First-principles data

- monoclinic SrH2PbO2Br2 [Cm], (010)-oriented surface, 6.0 Å thick film: r2SCAN ionization potential 5.57 eV
- Mg2SeI2, sulfur substitutional on selenium (S_{Se}) in a sheet, 1 of 7 replaced: N12-SX ionization potential 6.58 eV
- monoclinic MgSnPAs [Cc], (010)-oriented surface, 12.7 Å thick film: PBEsol ionization potential 5.37 eV
- monoclinic In2S3 [P21/m], (100)-oriented surface, 12.4 Å thick film: HSE06 ionization potential 7.55 eV
- SrRhF6 [R-3m], (11-20) surface, 3.6 Å film: r2SCAN ionization potential 7.50 eV
- trigonal Cs2Sb2Al2O7 [P-3m1], (10-10)-oriented surface, 9.9 Å thick film: rSCAN ionization potential 3.79 eV
- monoclinic Pb3Sn2Se2Te3 [C2/m], (100)-oriented surface, 12.7 Å thick film: SCAN+rVV10 ionization potential 4.43 eV
- orthorhombic ScOBr [Pmmn], sheet, 1-layer slab: r2SCAN+D3(BJ) ionization potential 7.61 eV
- tetragonal TiPtO4 [I41md], (110)-oriented surface, 13.8 Å thick film: HSE12+SOC ionization potential 8.29 eV
- VGaO3 [P63/mmc], (10-10) surface, 10.9 Å film: r2SCAN ionization potential 4.75 eV
- HgP2 [P43212], (100) surface, 7.9 Å film: PBEsol ionization potential 4.72 eV
- monoclinic ScCuSSe [C2/m], (100)-oriented surface, 6.2 Å thick film: r2SCAN ionization potential 4.86 eV
- tetragonal IrCuO4 [I41md], (110)-oriented surface, 4.4 Å thick film: HISS ionization potential 8.42 eV
- orthorhombic NaIn2I3 [Immm], (001)-oriented surface, 7.2 Å thick film: r2SCAN ionization potential 5.30 eV
- PdSnSe4, neutral tin vacancy (V_{Sn}) in a sheet, calculated in a cell of 36 atoms: HSEsol ionization potential 5.77 eV
- rhombohedral Pb5STe4 [R-3m], (11-20)-oriented surface, 6.7 Å thick film: HSE06 ionization potential 4.54 eV
- orthorhombic MgGaNO [Pca21], (100)-oriented surface, 8.4 Å thick film: SOGGA ionization potential 4.96 eV
- orthorhombic KLiCu2Cl4 [I222], (001)-oriented surface, 8.0 Å thick film: PBEsol ionization potential 5.45 eV
- beta-Co2As2O7, (110)-oriented surface, 5.0 Å thick film: HSE06 ionization potential 7.88 eV
- Ga2Al2NP3 [R3m], (11-20) surface, 5.5 Å film: HSE06 ionization potential 5.88 eV
- orthorhombic MgZn4Se4Te [Imm2], (010)-oriented surface, 4.1 Å thick film: HSE06 ionization potential 6.01 eV
- Sr2GeO4 [Fddd], (010) surface, 13.0 Å film: HISS ionization potential 6.90 eV
- tetragonal CuIn2PSe2 [I-4m2], (100)-oriented surface, 8.2 Å thick film: LDA ionization potential 4.92 eV
- rhombohedral KUF6 [R-3], (11-20)-oriented surface, 3.8 Å thick film: HISS ionization potential 9.88 eV